Si migration by the vacancy mechanism in zinc-blende ZnS in F-43m (path: the lowest for long-range travel, on Zn's site, paired with a vacancy of Zn, charge 0) was studied in HSE (remark: not checked against measurements), where its migration barrier equals 2.37 eV, its migration volume (positive if pressure raises the barrier) equals -9.1 Å³, its slope of the migration barrier with tensile biaxial strain in the (001) plane (minimum over orientations) equals -52 meV/%, its slope of the migration barrier with tensile biaxial strain in the (001) plane (maximum over orientations) equals 158 meV/%, its slope of the migration barrier with tensile strain under uniaxial stress along [110] (minimum over orientations) equals -30 meV/% and its slope of the migration barrier with tensile strain under uniaxial stress along [110] (maximum over orientations) equals 81 meV/%. F on O's site in amorphous Ga-Zn oxide (Ga:Zn = 5:1) (at an O site originally bonded to Ga at 1.84 Å, Ga at 1.88 Å, Ga at 1.90 Å, Fermi level at the conduction band minimum, against ½F2 and ½O2) was studied in HISS (remark: a learned potential made the glass; not checked against measurements; one site in one model), where its formation energy (charge +1) equals 0.73 eV. Within optB88-vdW//rev-vdW-DF2, CHCH2CO adsorbed on the Ir(100) surface (remark: the same calculation in rev-vdW-DF2 missed its lab check) is found to have a formation energy (against CH4(g), H2O(g) and H2(g)) of 2.46 eV. Within r²SCAN, a C interstitial defect (C_i) in monoclinic ZrO2 in P2_1/c, monoclinic (spin magnetic moments of 1 and 0 μB in charge states -3 and -4, respectively, metastable in charge state -4) (remark: one charge is never the lowest (negative U); the same atoms are lower as another defect) is found to have a mass-weighted displacement ΔQ between the charge states (-3/-4) of 5.06 amu^½ Å and a largest displacement of an atom between the charge states (-3/-4) of 0.39 Å.